DFT results

According to PET-OMat-S (machine-learned potential), MoSiZr in I4/mmm has a formation energy of -0.65 eV/atom.

At the GGA-PBEsol level, Ni4Rh in I4/mmm shows a formation energy of 0.05 eV/atom.

At the r²SCAN level, GeTa2Ti in Cmcm shows a formation energy of -0.18 eV/atom.

According to DFT-LDA, NaSrSb in P63/mmc has a formation energy of -0.89 eV/atom.